Within vdW-DF3-opt2, monoclinic Rh<sub>7</sub>V<sub>3</sub> (No. 12) (remark: doubtful: it includes the strain energy of another functional's geometry) is found to have a formation energy of -0.4 eV/atom.
Within PET-OMat-S (machine-learned potential), Ru2Rh2NiAl5 (P4mm) is found to have a formation energy of -0.8 eV/atom.
orthorhombic C<sub>2</sub>MoU (No. 62) was studied in SG4 (remark: doubtful: it includes the strain energy of another functional's geometry), where its formation energy equals -0.4 eV/atom.
Within r2SCAN+D3(BJ), monoclinic BaI<sub>6</sub>S<sub>3</sub>Sr<sub>5</sub> (No. 8) is found to have a formation energy of -2.3 eV/atom.
triclinic Au<sub>2</sub>BiNi<sub>6</sub>SbSn<sub>4</sub> (No. 1) was studied in DFT-LDA (remark: doubtful: it includes the strain energy of another functional's geometry), where its formation energy equals 0.0 eV/atom.
hexagonal AgLa<sub>5</sub>Pb<sub>3</sub> (No. 193) was studied in GGA-PBEsol, where its formation energy equals -0.5 eV/atom.
Within r2SCAN+rVV10, an isolated sheet of orthorhombic ClI<sub>2</sub>InPb (No. 63) (1-layer) is found to have a formation energy of -0.9 eV/atom.
Within r2SCAN+rVV10, tetragonal Ni<sub>4</sub>P<sub>2</sub>Ta (No. 136) (remark: doubtful: it includes the strain energy of another functional's geometry) is found to have a formation energy of -0.6 eV/atom.
tetragonal FSeY (No. 129) was studied in GGA-PBEsol, where its formation energy equals -2.9 eV/atom.
Within r²SCAN, cubic AlDy (No. 221) is found to have a formation energy of -0.2 eV/atom.
Within r²SCAN, rhombohedral S<sub>4</sub>Se<sub>3</sub>Zn<sub>7</sub> (No. 160) is found to have a formation energy of -0.9 eV/atom.
Within MACE-MPA-0 (machine-learned potential), SrCuBi (P63/mmc) is found to have a formation energy of -0.5 eV/atom.